Simulation summary

According to r2SCAN meta-GGA, tetragonal AuBi$_{2}$O$_{5}$ (space group #130) has an Au–O nearest-neighbor distance of 1.98 Å and a Bi–O nearest-neighbor distance of 2.31 Å.
According to r2SCAN+rVV10, orthorhombic K$_{5}$SbO$_{4}$Br$_{2}$ (space group #38) has a Sb–O nearest-neighbor distance of 1.89 Å, a K–O nearest-neighbor distance of 2.67 Å and a K–Br nearest-neighbor distance of 3.10 Å.
According to r2SCAN meta-GGA, monoclinic Au$_{2}$K$_{2}$Cs$_{2}$O (space group #12) has a K–O nearest-neighbor distance of 2.54 Å, a Cs–O nearest-neighbor distance of 2.94 Å and a K–Au nearest-neighbor distance of 3.26 Å.
At the r2SCAN+rVV10 level, InCmSe2 (space group R-3m) shows a Cm–Se nearest-neighbor distance of 2.92 Å and an In–Se nearest-neighbor distance of 3.27 Å.
At the r2SCAN meta-GGA level, monoclinic Ir$_{8}$Eu$_{4}$As$_{7}$ (space group #11) shows an Ir–As nearest-neighbor distance of 2.39 Å and a Eu–As nearest-neighbor distance of 2.89 Å.
At the r2SCAN+U level, triclinic Mn$_{2}$FrO$_{4}$ (space group #2) shows a Mn–O nearest-neighbor distance of 1.87 Å and a Fr–O nearest-neighbor distance of 3.03 Å.
At the r2SCAN+rVV10 level, orthorhombic MnSbTe$_{3}$ (space group #62) shows a Mn–Te nearest-neighbor distance of 2.71 Å and a Sb–Te nearest-neighbor distance of 2.88 Å.
At the r2SCAN meta-GGA level, Y2Ni3PdAs4 (space group P-4m2) shows a Ni–As nearest-neighbor distance of 2.30 Å, a Pd–As nearest-neighbor distance of 2.48 Å and an Y–As nearest-neighbor distance of 3.12 Å.
According to r2SCAN+rVV10, monoclinic SnBa$_{2}$CsS$_{4}$Cl (space group #14) has a Sn–S nearest-neighbor distance of 2.37 Å, a Ba–S nearest-neighbor distance of 3.14 Å, a Ba–Cl nearest-neighbor distance of 3.20 Å and a Cs–S nearest-neighbor distance of 3.50 Å.
According to r2SCAN meta-GGA, K4Rh3IrSe8 (space group R-3m) has an Ir–Se nearest-neighbor distance of 2.53 Å, a Rh–Se nearest-neighbor distance of 2.53 Å and a K–Se nearest-neighbor distance of 3.23 Å.
At the r2SCAN meta-GGA level, trigonal Np$_{2}$PH$_{2}$Te (space group #164) shows a Np–H nearest-neighbor distance of 2.29 Å, a Np–P nearest-neighbor distance of 2.88 Å and a H–Te nearest-neighbor distance of 3.12 Å.
According to r2SCAN meta-GGA, orthorhombic SnAu$_{4}$Cu (space group #47) has a Cu–Au nearest-neighbor distance of 2.68 Å, a distance between nearest gold atoms of 2.85 Å and an Au–Sn nearest-neighbor distance of 3.04 Å.
According to r2SCAN meta-GGA, orthorhombic Au$_{2}$Co$_{2}$Zr$_{7}$ (space group #44) has a Zr–Co nearest-neighbor distance of 2.52 Å and a Zr–Au nearest-neighbor distance of 2.85 Å.
At the r2SCAN+rVV10 level, orthorhombic Bi$_{6}$Al$_{2}$Ca$_{5}$ (space group #55) shows an Al–Bi nearest-neighbor distance of 2.77 Å and a Ca–Bi nearest-neighbor distance of 3.17 Å.
According to r2SCAN+U, LaNiO₆SrTa (space group Cm) has a Ta–O nearest-neighbor distance of 1.92 Å, a Ni–O nearest-neighbor distance of 2.00 Å, a La–O nearest-neighbor distance of 2.27 Å and a Sr–O nearest-neighbor distance of 2.41 Å.
According to r2SCAN meta-GGA, tetragonal Ni$_{15}$Fe$_{4}$Sb (space group #123) has a distance between nearest nickel atoms of 2.46 Å, a Fe–Ni nearest-neighbor distance of 2.48 Å and a Ni–Sb nearest-neighbor distance of 2.52 Å.
According to r2SCAN meta-GGA, Ba6Ag5Ga (space group Immm) has a Ba–Ga nearest-neighbor distance of 3.49 Å and a Ba–Ag nearest-neighbor distance of 3.51 Å.
According to r2SCAN meta-GGA, Ca2NiIr3Sb4 (space group P-4m2) has an Ir–Sb nearest-neighbor distance of 2.59 Å, a Ni–Sb nearest-neighbor distance of 2.61 Å and a Ca–Ni nearest-neighbor distance of 3.39 Å.
According to r2SCAN meta-GGA, Nb2RuAu (space group I4/mmm) has a Nb–Au nearest-neighbor distance of 2.84 Å and a Nb–Ru nearest-neighbor distance of 2.84 Å.
According to r2SCAN meta-GGA, ScZr2P (space group Cmcm) has a Zr–P nearest-neighbor distance of 2.68 Å and a Sc–P nearest-neighbor distance of 2.77 Å.
At the r2SCAN meta-GGA level, tetragonal Mg$_{5}$YCa$_{4}$ (space group #123) shows an Y–Mg nearest-neighbor distance of 3.32 Å and a Ca–Mg nearest-neighbor distance of 3.43 Å.
According to r2SCAN meta-GGA, orthorhombic MnMg$_{2}$SrSe$_{4}$ (space group #63) has a Mn–Se nearest-neighbor distance of 2.45 Å, a Mg–Se nearest-neighbor distance of 2.70 Å and a Sr–Se nearest-neighbor distance of 3.08 Å.
At the r2SCAN meta-GGA level, cubic U$_{3}$SrTl$_{4}$O$_{12}$ (space group #229) shows a U–O nearest-neighbor distance of 1.93 Å, a Sr–O nearest-neighbor distance of 2.45 Å and a Tl–O nearest-neighbor distance of 3.10 Å.
At the r2SCAN meta-GGA level, monoclinic KH$_{4}$C$_{2}$PO$_{6}$ (space group #4) shows a H–O nearest-neighbor distance of 1.03 Å, a H–C nearest-neighbor distance of 1.09 Å, a C–O nearest-neighbor distance of 1.23 Å, a P–O nearest-neighbor distance of 1.50 Å and a K–O nearest-neighbor distance of 2.70 Å.
According to r2SCAN meta-GGA, rhombohedral ordered Ba$_{0.75}$Sr$_{0.25}$Al$_{2}$ (space group #160) has a distance between nearest aluminum atoms of 2.95 Å, a Ba–Al nearest-neighbor distance of 3.48 Å and a Sr–Al nearest-neighbor distance of 3.48 Å.
According to r2SCAN+rVV10, tetragonal La$_{2}$BaS$_{4}$ (space group #122) has a La–S nearest-neighbor distance of 2.91 Å and a Ba–S nearest-neighbor distance of 3.09 Å.
According to r2SCAN meta-GGA, rhombohedral NiCo$_{3}$Ti$_{4}$ (space group #166) has a Ti–Co nearest-neighbor distance of 2.58 Å and a Ti–Ni nearest-neighbor distance of 2.59 Å.
At the r2SCAN+U+rVV10 level, Cs2AgCrI6 (space group Fm-3m) shows a Cr–I nearest-neighbor distance of 2.78 Å, an Ag–I nearest-neighbor distance of 2.97 Å and a Cs–I nearest-neighbor distance of 4.06 Å.
According to r2SCAN meta-GGA, orthorhombic Bi$_{3}$Pd$_{4}$Ca$_{2}$ (space group #64) has a Pd–Bi nearest-neighbor distance of 2.77 Å and a Ca–Pd nearest-neighbor distance of 3.02 Å.
At the r2SCAN meta-GGA level, tetragonal Ga$_{4}$Cu$_{3}$PtSr$_{2}$ (space group #115) shows a Cu–Ga nearest-neighbor distance of 2.51 Å, a Pt–Ga nearest-neighbor distance of 2.51 Å and a Sr–Cu nearest-neighbor distance of 3.26 Å.
According to r2SCAN+rVV10, C16H13NO2S (space group Cc) has a C–H nearest-neighbor distance of 1.08 Å, a C–N nearest-neighbor distance of 1.16 Å, a C–O nearest-neighbor distance of 1.36 Å, a distance between nearest carbon atoms of 1.37 Å and a C–S nearest-neighbor distance of 1.75 Å.
At the r2SCAN meta-GGA level, tetragonal SnAu$_{2}$Ca$_{5}$ (space group #140) shows a distance between nearest gold atoms of 2.80 Å, a Ca–Au nearest-neighbor distance of 3.07 Å and a Ca–Sn nearest-neighbor distance of 3.36 Å.